Computed values

DFT-r2SCAN run on (101̄1) Pb₃In₃Au₄ surface (space group P3m1, trigonal) finished: surface energy σ = 0.60 J m⁻²
DFT-r2SCAN run on Zr2Be2Tl (space group Cmmm), (010) surface finished: surface energy σ = 1.58 J m⁻²
DFT-r2SCAN run on (101̄1) CrSi2-type NbGe₂ surface finished: surface energy σ = 1.47 J m⁻²
DFT-r2SCAN run on (110) Mn₂Co₂MgO₈ surface (space group Imm2, orthorhombic) finished: surface energy σ = 1.02 J m⁻²
DFT-r2SCAN run on (010) Zn₃SeS₂ surface (space group Cc, monoclinic) finished: surface energy σ = 0.47 J m⁻²
DFT-r2SCAN run on (001) Mn₂TaB₄ surface (space group Immm, orthorhombic) finished: surface energy σ = 2.19 J m⁻²
r2SCAN+rVV10 run on (101̄) ScBiO₃ surface (space group C2/c, monoclinic) finished: surface energy σ = 1.01 J m⁻²
r2SCAN+rVV10 run on (101) ZrTe₄ surface (space group P2₁/m, monoclinic) finished: surface energy σ = 0.17 J m⁻²
DFT-r2SCAN run on Fe2Co3 (space group I4/mmm), (107) surface finished: surface energy σ = 2.81 J m⁻²
DFT-r2SCAN run on (101̄0) Bi₂CoHf₆ surface (space group P6̄2m, hexagonal), no spin finished: surface energy σ = 1.33 J m⁻²
DFT-r2SCAN run on (101̄1) RhRu₃ surface (space group P6₃/mmc, hexagonal) finished: surface energy σ = 3.12 J m⁻²
DFT-r2SCAN run on (101̄2) Pb₃ZnLa₅ surface (space group P6₃/mcm, hexagonal) (remark: perhaps lowered by a distortion) finished: surface energy σ = 0.79 J m⁻²
r2SCAN+rVV10 run on (112̄3) Ga₂Mg₃Se₆ surface (space group R3, rhombohedral) finished: surface energy σ = 0.52 J m⁻²
DFT-r2SCAN run on Hf8Ni4N (space group Imma), (010) surface, no spin finished: surface energy σ = 2.27 J m⁻²
DFT-r2SCAN run on (100) TaKO₃ surface (space group Pm3̄m, cubic) (remark: may be polar) finished: surface energy σ = 1.56 J m⁻²
DFT-r2SCAN run on Fe2Ir (space group I4/mmm), (103) surface finished: surface energy σ = 2.49 J m⁻²
DFT-r2SCAN run on (111) W₃TiN₄ surface (space group Pm3̄m, cubic) (remark: perhaps lowered by a distortion) finished: surface energy σ = 0.37 J m⁻²
DFT-r2SCAN run on Al2GeO5 (space group Pnnm), (110) surface finished: surface energy σ = 0.77 J m⁻²
DFT-r2SCAN run on (001) RhRuMn₆ surface (space group P4/mmm, tetragonal) finished: surface energy σ = 2.04 J m⁻²
DFT-r2SCAN run on (121̄) YAsP₄ surface (space group P2₁/m, monoclinic) finished: surface energy σ = 0.82 J m⁻²
DFT-r2SCAN run on (100) Zn₄Ni surface (space group P2₁3, cubic), no spin finished: surface energy σ = 1.41 J m⁻²
DFT-r2SCAN run on (010) Al₂CaO₄ surface (space group P2₁/m, monoclinic) finished: surface energy σ = 1.10 J m⁻²
r2SCAN+rVV10 run on (010) BiSrO₂Br surface (space group Cmcm, orthorhombic) finished: surface energy σ = 0.46 J m⁻²
DFT-PBEsol run on (001) Sn₂CuCoSc₂ surface (space group Pmc2₁, orthorhombic), no spin finished: surface energy σ = 1.44 J m⁻²